[r2SCAN ΔSCF on r2SCAN+rVV10 geometries] Si₀.₅Ge₀.₅(100)(2×1) surface with one hydrogen atom bonded to each end of every dimer (remark: one random arrangement of the alloy; a 3p hole stands in for the 3d one): Ge 3d5/2 binding energy (interior line, about 4 Å deep, referenced to the vacuum level, calibrated to one measured line) = 33.63 eV
[r2SCAN+rVV10] SiH2(NMe2)2 adsorbed on bare monoclinic HfO2(-111), coverage 0.76 × 10¹⁴ cm⁻², molecular state: adsorbate net charge from Bader analysis = 0.18 e, VL shift upon adsorption = -0.32 eV
[RPBE] pseudomorphic W on bare WC(0001), ending in W (remark: the same calculation in r2SCAN+rVV10 missed its lab check on wetting): energy per atom to add ML 1, referenced to strain-free bulk metal (negative if wetting) = 0.54 eV, ΔE per atom for adding monolayer 2 from unstrained bulk metal = 0.16 eV, ΔE per atom for adding monolayer 3 from unstrained bulk metal = 0.32 eV, energy per unit area to cover the bare substrate with one monolayer taken from the bulk metal = 1.18 J/m², E_b(1 ML) = (E_slab + N E_atom − E_ML/slab)/N = 7.12 eV
[harmonic transition-state theory on r2SCAN+rVV10//rev-vdW-DF2] the reaction RhO(MeCp)* → RhO* + (MeCp)* on Rh(111) (remark: the same calculation in rev-vdW-DF2 missed its lab check on barriers; close to its periodic image, so may depend on the cell's size; DFT didn't follow the whole path; the slab's lower magnetic state isn't used): log10 of the rate constant of the forward reaction in s⁻¹ at 200 °C = 5.6, log10 of the rate constant of the forward reaction in s⁻¹ at 300 °C = 6.6, log10 of the rate constant of the forward reaction in s⁻¹ at 400 °C = 7.4, log10(k_rev/s⁻¹) at 300 °C, per site at unit coverages = 7.9
[transition-state theory on r2SCAN+rVV10] clean ruthenium (0001) surface, reaction HfCp2Cl2 → C10H9Cl2Hf* + H* (by C-H scission; HfCp2Cl2 = dichlorobis(cyclopentadienyl)hafnium) at a full inhibitor layer of acetylacetone (enol) (bound by Hacac → C5H7O2* + ½ H2; 2.5 per nm²), 1.57 nm² supercell, gas pressure 10 Pa (remark: not checked against measurements; an unconfirmed saddle; the inhibitors move aside, over an unknown barrier; with estimated vibrations): log10 of the prefactor of the reaction from the adsorbed state in s⁻¹ at 250 °C = 12.2, log10 of the forward rate constant from the adsorbed state (s⁻¹) at 250 °C = -2.4
[rev-vdW-DF2//r2SCAN+rVV10] a-SiO₂ with 4.1 OH/nm², etch step (*O)Si(OH)3 + H2O(g) → *OH + Si(OH)4(g) (H2O breaking the last Si-O back bond, with a neighbouring group of the surface as the proton's relay; once the site has reacted with 1 H2O), initial d(Si–O) = 1.61, 1.62, 1.63, 1.64 Å at one Si site, 1.45 nm² supercell (remark: not checked against measurements; one patch of a glass that a learned potential made; one site of one small amorphous model; the surface is metastable, as it has a lower form): E_ads before reaction (negative = bound) = -0.58 eV, reaction energy from the separated reactants to the separated products = 0.70 eV, ΔE (separated reactants → separated products, best site) = 0.61 eV, energy of reaction from the isolated reactants to the adsorbed products, without desorption = -0.53 eV, desorption energy of the product molecule = 1.23 eV
[r2SCAN+rVV10] clean GaSb(110), reaction Bi (adatom) + Sb (top layer) → Bi (top layer) + Sb (adatom) (an adatom's exchange into the top layer), 1.58 nm² cell (remark: not checked against measurements): reaction energy ΔE = 0.25 eV
[transition-state theory on RPBE//r2SCAN+rVV10] H-terminated Si(100)-(2×1) (one H per dimer atom), etch step (*Si)2(*SiH)SiF + HF(g) → (*Si)(*SiH)SiF2 + *SiH (HF breaking the Si-Si back bond; doped with As; As in place of a subsurface Si, two bonds from the site), lateral cell size: 1.18 nm² (remark: r2SCAN+rVV10 missed its lab check on barriers; a lower path may exist; a state is metallic, and so sensitive to the k-mesh; for very heavy doping, and the dopant's effect is uncertain by about 0.1 eV): log₁₀ of the barrier-crossing rate (s⁻¹ per free site) from the gas phase at 25 °C and 1 Torr = -22.2, log₁₀ of the barrier-crossing rate (s⁻¹ per free site) from the gas phase at 250 °C and 1 Torr = -11.3, log₁₀ of the barrier-crossing rate (s⁻¹ per free site) from the gas phase at 600 °C and 1 Torr = -5.4
[r2SCAN+rVV10] fluorine adatom on titanium (0001) (remark: not checked against measurements): adsorption energy relative to the free atom (negative = bound) = -6.577 eV
[PBEsol ΔSCF on r2SCAN+rVV10 geometries] bare TiSi₂ (001) substrate (C54 phase), surface Ti atom (bonded to 8 Si, and to N of the adsorbate; level with the adsorbate-free surface's top heavy atom; one of 2 alike) beside intact adsorbed benzotriazole, adsorption density 0.64 nm⁻² (remark: its lab check passed, but had no case like this; the thin slab distorts; the surface is metastable, as it has a lower form; its calibration, in a metal, may not carry over): binding energy of the Ti 2p3/2 photoemission line (zero at the Fermi level, calibrated using one measured line) = 453.91 eV
[r2SCAN-D4/SMD//B3LYP-D4 with 12 explicit outer waters] aqueous acid–base equilibrium [WO(C₂O₄)(OH)₂(H₂O)] ⇌ H⁺ + [WO₂(C₂O₄)(OH)(H₂O)]⁻, ligand, in any protonation state: oxalate (remark: the same calculation in ωB97M-V/SMD missed its lab check; the method's mean absolute error on like measurements is 2.6 log units; a species often fell apart among outer waters; a structure keeps a stray imaginary mode): acidity constant pK_a at 25 °C = -2.7
[LDA] wurtzite AlN alloyed with Sc at 33.3% of cation sites, with Sc filling contiguous (0001) planes in turn, variable-cell relaxation to zero stress, Al₃₂Sc₁₆N₄₈ supercell (remark: the same calculation in HSE06 missed its lab check): calculated band-gap energy (counting any defect levels) = 3.1 eV
[PBE0-D3(BJ)] gas-phase reaction Zr(CF3)(NMe2)3 → Zr(NMe2)3 + CF3 (remark: not checked against measurements): BDE at 298 K = 317.8 kJ/mol, ΔS(298 K, 1 bar) for the reaction = 180 J/(mol K)
[r2SCAN+rVV10] wurtzite-structure AlN with 16.7% of its cation sites occupied by Dy, fully relaxed, single Al₄₀Dy₈N₄₈ SQS: ε_⊥^S (static, E ⊥ c) = 9.11, low-frequency dielectric constant for E ∥ c, clamped cell = 11.20
[transition-state theory on optB88-vdW//r2SCAN+rVV10] TiN(100) (clean surface), reaction [C2H3O2]* + Hf(NMe2)4 → NMe2* + [C2H3O2]Hf(NMe2)3* (Hf(NMe2)4 = tetrakis(dimethylamido)hafnium) at a full inhibitor layer of acetic acid (bound by AcOH → C2H3O2* + ½ H2; 5.6 per nm²), 1.78 nm² supercell, gas pressure 10 Pa (remark: not checked against measurements; from a constrained structure, not a true saddle; its electronic state is in doubt; with estimated vibrations): log10 of the forward rate constant from the adsorbed state (s⁻¹) at 250 °C = -23.9
[HSE06 (partly with r2SCAN force constants) + T-matrix and Boltzmann transport] 3C-SiC (F-43m), interstitial Cu, charge +1, no free-carrier scattering (remark: the same calculation in r2SCAN missed its lab check on dopants that give free carriers; the defect's scattering is probably a little low; may not be converged in the phonon mesh; rough, as it's largely extrapolated to long waves): lattice thermal conductivity κ_L (300 K, 1e21 defects/cm³) = 83.7 W/(m K)
[r2SCAN+rVV10] amorphous Si3N4 with 4.3 NH2 and 4.3 NH per nm², reaction N-H* + Hf(MeCp)2Me(OMe) → N-Hf(MeCp)2(OMe)* + CH4 (Hf(MeCp)2Me(OMe) = methoxo(methyl)bis(methylcyclopentadienyl)hafnium), 1.16 nm² cell (remark: this method missed its lab check on barriers; its edge-sharing tetrahedra may be unusually reactive; one patch of a glass that a learned potential made; the slab has a lower form): activation barrier from the adsorbed state = 1.06 eV, TS energy relative to separated reactants = 0.02 eV
[LDA] antipolar orthorhombic (Pbca) ZrO2 with Be on 6.25% of the cation sites and compensating vacancies on 3.12% of the O sites, stress-free, one quasi-random Zr30Be2O62 cell (remark: not checked against measurements): calculated band-gap energy (counting any defect levels) = 3.6 eV
[r2SCAN+rVV10] (001)-oriented polar orthorhombic ZrO₂ (space group Pca2_1) between short-circuited (111)-oriented silver electrodes, 8 cation planes thick, fcc Ag strained to fit the film, abrupt single-domain model, polarization counted from cubic fluorite, planes counted from the interface that the polarization points away from (remark: not checked against measurements; the electrode is strained by up to 5.3%): out-of-plane polar cation–anion displacement in cation layer 2 = 0.37 Å, out-of-plane polar cation–anion displacement in cation layer 3 = 0.28 Å, out-of-plane polar cation–anion displacement in cation layer 4 = 0.29 Å, out-of-plane polar cation–anion displacement in cation layer 5 = 0.30 Å, out-of-plane polar cation–anion displacement in cation layer 6 = 0.31 Å, out-of-plane polar cation–anion displacement in cation layer 7 = 0.34 Å
[harmonic transition-state theory on r2SCAN+rVV10//rev-vdW-DF2] reaction Cu(CH3N(CH3)CH2C(CH3)O)(dmap)* → Cu(dmap)* + CH3N(CH3)CH2C(CH3)O* on Cu(111), dmap: 1-dimethylamino-2-propoxide (remark: the same calculation in rev-vdW-DF2 missed its lab check on barriers; no saddle was found on the path): log10 of the rate constant of the forward reaction in s⁻¹ at 200 °C = 12.1, log10 of the rate constant of the forward reaction in s⁻¹ at 300 °C = 12.5, log10 of the rate constant of the forward reaction in s⁻¹ at 400 °C = 12.7, log10(k_rev/s⁻¹) at 300 °C, per site at unit coverages = 12.8
[PBE0-D3(BJ)] gas-phase reaction CH2CHOH → CH2CO + H2 (remark: the same calculation in ωB97M-V missed its lab check on main-group barriers): ΔH‡_298 (single step) = 337.3 kJ/mol, entropy change on activation at 298 K and 1 bar, one step = 1 J/(mol K)
[HISS] F-decorated O vacancy near the interface of amorphous Al₂O₃ on amorphous In₃GaZn₂O₈, 6.7 Å from interface 2 on the amorphous In₃GaZn₂O₈ side (remark: one site in one model; shallow levels aren't counted): charge state stable throughout the band gap of amorphous In₃GaZn₂O₈ = 1 e
[r2SCAN-D4//ωB97X-D3(BJ)] gas-phase ion-pair formation e⁻ + AlMe2(OMe) → AlMe(OMe)⁺ + CH3⁻ + e⁻ (remark: not checked against measurements): thermodynamic threshold energy at 0 K = 9.90 eV
[RPBE] supported Mo_4 cluster on bare NiAl(110), lowest total energy among the structures sampled, no cluster-surface reaction (remark: the same calculation in r2SCAN+rVV10 missed its lab check): −E_form per atom of the adsorbed cluster, relative to isolated adatoms (positive = stable) = 1.76 eV, formation energy per atom relative to the bulk metal = 1.49 eV, cluster binding energy per atom with respect to atoms in vacuum (> 0 if bound) = 4.16 eV, energy cost of dividing into two surface-bound clusters with 2 and 2 atoms = 2.29 eV
[PBE0-D3(BJ)//ωB97X-D3(BJ)] the gas-phase dissociation IrH(CO)3 → Ir(CO)3 + H (remark: not checked against measurements): dissociation energy at 0 K = 3.24 eV
[r2SCAN-D4//ωB97X-D3(BJ)] production of CF₃⁻ plus CF₂CFO by dissociative attachment of a free electron to vapor-phase C₂F₅COF, parent molecule: pentafluoropropionyl fluoride (remark: not checked against measurements): thermodynamic threshold energy at 0 K = 1.66 eV
[r2SCAN] reduced-density amorphous InGaZnO₄ (ρ = 5.53 g cm⁻³), O atom (bonded to 1 In, 1 Ga and 1 Zn; to 1 In, 2 Ga and 1 Zn without the defect; 2.77 Å from the defect) at an O vacancy (charge 0; the missing O was bonded to 1 In, 1 Ga and 1 Zn; nearest metals Ga at 1.6 Å, In at 1.8 Å, Zn at 1.9 Å, Zn at 3.1 Å and Zn at 3.1 Å) (remark: not checked against measurements; a learned potential made the glass; includes a lasting rearrangement of the glass; with the core hole its sign may differ): initial-state O 1s core-level binding energy shift relative to the O average in the defect-free film = -0.19 eV, initial-state contribution to the O 1s binding energy shift, referenced to the same atom with no defect present = -0.54 eV
[LAK on r2SCAN geometries] amorphous oxide with a metal composition of In:Ga:Zn = 3:1:2, Zn atom (neighbours O at 1.97, 1.99, 2.00 and 2.25 Å; H at 1.75 Å; nearest metal Zn at 2.89 Å; 1.75 Å from the defect) at interstitial H (charge 0; as H on metal; nearest metals Zn at 1.7 Å, Zn at 1.9 Å, In at 2.7 Å, Ga at 3.1 Å and In at 3.3 Å) (remark: a learned potential made the glass; the structure isn't a minimum in HSE06; the isotropic part lacks core polarization; this form is never the stable one in HSE06): isotropic ⁶⁷Zn hyperfine coupling constant = -16.7 MHz, principal value of A(⁶⁷Zn) with the smallest magnitude = -1.4 MHz, intermediate-magnitude ⁶⁷Zn A-tensor principal component = -18.9 MHz, principal ⁶⁷Zn HFCC (largest in magnitude) = -29.8 MHz
[binary-encounter-Bethe (BEB) theory on Hartree-Fock orbitals with an ωB97M-V threshold] gaseous SiHFClI, name: chlorofluoroiodosilane (remark: not checked against measurements): σ_max (total electron-impact ionization) = 11.6 Å², energy of the electron-impact ionisation cross-section maximum = 68 eV
[RPBE ΔSCF on r2SCAN+rVV10 geometries] adsorbate-free Mo(110), surface Mo atom (bonded to 10 Mo, and to N and Si of the adsorbate; 0.1 Å above the adsorbate-free surface's top heavy atom) beside intact adsorbed SiH3(NiPr2), adsorption density 0.89 nm⁻² (remark: its lab check passed, but had no case like this; at best metastable, as a reacted form is lower): binding energy of the Mo 3d5/2 photoemission line (zero at the Fermi level, calibrated using one measured line) = 227.82 eV, Mo 3d5/2 CLS relative to the substrate component = -0.08 eV
[scalar-relativistic Hartree-Fock] an isolated pair of neutral Li and Lu atoms, lowest electronic state found, classical scattering by the repulsive part of the potential, by centre-of-mass energy (remark: not checked against measurements): transport cross section at 100 eV = 2.18 Å², transport cross section at 300 eV = 1.12 Å², transport cross section at 1000 eV = 0.501 Å², transport cross section at 3000 eV = 0.212 Å²
[PBEsol] Ce-doped t-HfO₂ (P42/nmc, 12.5% Ce on cation sites), fully relaxed, single Hf₂₈Ce₄O₆₄ SQS (remark: the tetragonal cell is distorted, and is tetragonal only on average): shortest axis of the pseudocubic unit cell = 5.125 Å, middle pseudocubic lattice parameter = 5.131 Å, longest pseudocubic axis = 5.156 Å